Computed values

## tetragonal CrCuAl$_{2}$ in P4/mmm, neutral Cu$_{\mathrm{Al}}$, 32-atom supercell, referenced to the pure elements
MACE-MPA-0 (machine-learned potential) results
defect formation enthalpy ΔH$_{f}$: 0.72 eV

## rhombohedral Lu$_{2}$C$_{3}$N$_{6}$ in R$\bar{3}$c, Sc$_{\mathrm{Lu}}$, 1 in every 8 substituted
DD-r2SCANH results
calculated maximum bandgap in the neighbourhood of the Fermi energy: 6.351 eV
calculated occupied-unoccupied gap: 6.351 eV

## tetragonal Hf$_{2}$Ni$_{2}$GaBi in I$\bar{4}$2d
HSE06 results
E$_{form}$: -0.60 eV/atom

## rutile-type nickel fluoride, O$_{\mathrm{F}}$, 1 in every 16 substituted
r2SCAN+rVV10 results
remark: doubtful: the run may have ended in a false, metastable or unconverged electronic or spin state
energy of substitution: 2.69 eV

## hexagonal MgSc$_{2}$B$_{6}$ in P6/mmm
PBEsol results
average DOS within approximately ±0.2 eV of the Fermi level: 0.239 states/eV per atom
Hill-averaged shear modulus G$_{H}$: 179.6 GPa
Hill Young's modulus E$_{H}$: 406.4 GPa
elastic tensor component C$_{11}$: 487.4 GPa
elastic tensor component C$_{12}$: 60.76 GPa
elastic tensor component C$_{13}$: 51.35 GPa

## cubic CaRh$_{3}$O$_{4}$ in Pm$\bar{3}$n, neutral Ca$_{\mathrm{Rh}}$, 32-atom supercell, referenced to the pure elements
MACE-MPA-0 (machine-learned potential) results
defect formation enthalpy ΔH$_{f}$: -3.50 eV

## orthorhombic Ag$_{5}$Cu$_{4}$ in Fmm2
PBEsol results
minimum optical phonon frequency ω$_{min}$ at the Γ point (imaginary modes negative): 75.78 cm⁻¹

## monoclinic ZrTi$_{4}$Mn in C2/m, (110) surface, 7.8 Å thick film
optPBE-vdW results
remark: doubtful: the cells may differ in a second way, such as a distortion that only some of them made, so their differences needn't come from the stated change
average DOS within approximately ±0.2 eV of the Fermi level: 1.479 states/eV per atom

## Li2BaAs2 in I4/mmm
r²SCAN results
bulk elastic modulus: 41 GPa

## monoclinic InGa$_{2}$P$_{2}$Sb in Cm, neutral In$_{\mathrm{Ga}}$ (next to 2 P and 2 Sb), calculated in a cell of 36 atoms
TM results
calculated maximum bandgap in the neighbourhood of the Fermi energy: 0.590 eV
calculated occupied-unoccupied gap: 0.590 eV

## Mo2Rh3Co3 in P-6m2, Au substituting for Co, 1 in 9
HSE03 results
average DOS within approximately ±0.4 eV of the Fermi level: 0.505 states/eV per atom
spin polarization near the Fermi level: 1.35 %
total spin moment per cell: 14.69 μB
highest spin magnetic moment among all atomic sites: 2.149 μB

## CoCl3, neutral Cl-on-Co antisite in a sheet, 32-atom cell, Cl-rich
r²SCAN results
remark: doubtful: it includes the strain energy of another functional's geometry
defect formation enthalpy ΔH$_{f}$: 2.59 eV

## hexagonal Ti$_{6}$RuAlC$_{4}$ in P$\bar{6}$m2, neutral v$_{\mathrm{C}}$ (site 2 of 2), calculated in a cell of 48 atoms
r²SCAN results
mean outward NN displacement Δr around the defect: 0.077 Å
largest displacement of a host atom: 0.095 Å

## triclinic vanadium dioxide in P$\bar{1}$, (010) surface, 10.0 Å thick film
r²SCAN results
E$_{vac}$ − E$_{F}$: 5.20 eV
measured: VO2 (P21/c): work function = 4.81 eV

## tetragonal Rh$_{4}$Pt in I4/m
r²SCAN results
E$_{form}$: -0.02 eV/atom

## Zr2Mo2C3 in R3m, (11-20) surface, 6.3 Å film
r²SCAN results
E$_{vac}$ − E$_{F}$: 3.32 eV

## InAl3P3Sb in Pm
MACE-MPA-0+D3(BJ) (machine-learned potential) results
transverse wave speed c$_{T}$ in a polycrystalline solid: 3.009 km/s
Debye characteristic temperature from elastic data: 351.2 K

## monoclinic Ga$_{6}$P$_{2}$As$_{3}$Sb in Cm, (010) surface, 17.9 Å thick film
PBEsol results
surface energy per unit area: 0.63 J/m2

## orthorhombic NbWSSe$_{3}$ in Pmn2$_{1}$, two-dimensional (2D) nanosheet, 4-layer stack
HSE06+D3(BJ) results
average DOS within approximately ±0.2 eV of the Fermi level: 0.315 states/eV per atom

## trigonal BaIrSbO$_{6}$ in P312, (11$\bar{2}$0) surface, 10.6 Å thick film
BLYP results
highest spin magnetic moment among all atomic sites: 0.639 μB

## monoclinic yttrium(III) selenide in C2/c
SevenNet-0+D3(BJ) (machine-learned potential) results
remark: without LO-TO splitting
top zone-centre optical mode: 206 cm⁻¹

## orthorhombic ordered In$_{0.6}$Al$_{0.4}$As$_{0.8}$Sb$_{0.2}$ in Imm2, (010) surface, 8.5 Å thick film
HLE16 results
calculated energy gap: 1.20 eV

## YBr3, neutral Y vacancy in a sheet, 32-atom cell
HSE06 results
CBM depth below vacuum: 5.78 eV

## cubic LiW$_{31}$ in Fm$\bar{3}$m
r2SCAN+SOC results
average DOS within approximately ±0.4 eV of the Fermi level: 0.381 states/eV per atom

## rhombohedral Pt$_{2}$AgCu$_{4}$ in R3m, (11$\bar{2}$0) surface, 5.4 Å thick film
r²SCAN results
surface energy per unit area: 1.75 J/m2

## cubic Ca$_{3}$FeO$_{4}$ in Pm$\bar{3}$m
r²SCAN results
total magnetic moment per atom: 0.50 μB/atom

## MoWO6 in P4mm
r²SCAN results
unit cell dimension a: 5.296 Å
cell parameter along the c axis: 4.014 Å

## monoclinic ordered Ga$_{0.25}$Al$_{0.75}$N in P2$_{1}$, Ge$_{\mathrm{Al}}$ (site 2 of 3), 1 in every 12 substituted
r²SCAN results
unit cell dimension a: 5.430 Å
unit-cell edge length b: 5.089 Å
cell parameter along the c axis: 6.274 Å
mean distance between the dopant and its 4 nearest neighbours: 1.999 Å
change in average atomic volume: 1.788 %

## chalcopyrite silver indium sulfide in I$\bar{4}$2d, Zr$_{\mathrm{In}}$, x_Zr = 12.5%
PBEsol results
remark: doubtful
total spin moment per cell: 0.186 μB
highest spin magnetic moment among all atomic sites: 0.067 μB

## Cl6 Ge1 Rb1 Sc1(11-20) surface in P312, trigonal, slab thickness = 10.0 Å
HSE06 results
ionization potential (IP): 7.41 eV

## tetragonal ordered Mg$_{0.5}$Zn$_{1.5}$LaAl$_{2}$ in P$\bar{4}$m2, neutral v$_{\mathrm{Zn}}$ (4-fold site), calculated in a cell of 30 atoms
N12 results
average DOS within approximately ±0.4 eV of the Fermi level: 0.463 states/eV per atom

## tetragonal Mn$_{3}$Ni$_{2}$ in P4/mmm, (001) surface, 7.6 Å thick film
r²SCAN results
E$_{vac}$ − E$_{F}$: 3.99 eV